Task: estimate the r²SCAN result for the (010) face of monoclinic RbBr2Cl in Cm (slab thickness = 5.1 Å).
Answer: calculated E_g 2.76 eV

Task: estimate the vdW-DF2 result for tetragonal Al2Ru3Nb in P4/mmm.
Answer: density of states N(E) averaged over approximately E_F ± 0.4 eV 0.470 states/eV per atom

Task: estimate the rev-vdW-DF2 result for Au_Pt in tetragonal Pd6PtCr in P4/mmm (1-in-4 replacement) (remark: doubtful: it includes the strain energy of another functional's geometry).
Answer: ΔE_sub -0.11 eV

Q: What does GGA-PBEsol give for Nb_Ca in triclinic CaGe2O5 (dopant: Nb, 16.7%) (remark: doubtful: the moment doesn't fit the electron count, so bands are partly filled on this k-mesh)?
A: The total magnetization of the cell is 1.975 μ_B and the largest on-site spin moment is 1.066 μ_B.

Task: estimate the PET-OMat-S (machine-learned potential) result for W_V in monoclinic Pt4V in C2/m (1-in-6 replacement).
Answer: ΔE_sub 0.43 eV

Task: estimate the GGA-PBEsol result for orthorhombic Al6Cu2CoIr3 in Pmm2.
Answer: unit-cell parameter a 2.929 Å, lattice parameter b 4.201 Å and length of lattice vector c 12.62 Å

Task: estimate the r2SCAN+rVV10 result for tetragonal PdPt2Y in P4/mmm.
Answer: density of states N(E) averaged over approximately E_F ± 0.4 eV 0.635 states/eV per atom

Task: estimate the HISS result for Co_Ag in φ-In2Ag in I4/mcm (1-in-8 replacement) (remark: doubtful: the k-mesh, or the interpolation on it, may be too coarse).
Answer: density of states N(E) averaged over approximately E_F ± 0.4 eV 0.324 states/eV per atom

Q: What does PET-OMat-S (machine-learned potential) give for ZrRhPdAl in I-4m2?
A: The Hill shear modulus is 22.86 GPa, the isotropic Young's modulus in the Voigt–Reuss–Hill (VRH) scheme is 65.42 GPa, the elastic constant C11 is 156.9 GPa, the elastic constant C12 is 153.2 GPa, the elastic constant C13 is 155.6 GPa and the elastic constant C33 is 198.1 GPa.

Q: What does HSE06 give for rhombohedral SnPtMg4 in R-3m?
A: The B_0 is 54 GPa.

Q: What does GGA-PBEsol give for Te_Cr× in tetragonal Cr2SnTe4 in I41/amd (supercell of 28 atoms) (remark: doubtful: the moment doesn't fit the electron count, so bands are partly filled on this k-mesh)?
A: The total magnetization of the cell is 21.11 μ_B and the largest on-site spin moment is 3.211 μ_B.

Q: What does HSEsol give for a (100) film of Ni4Co4Mn (roughly 11 angstroms thick, using the ordered phase's crystallographic axes, outermost nickel atoms replaced by platinum)?
A: The calculated E_g is 0.00 eV.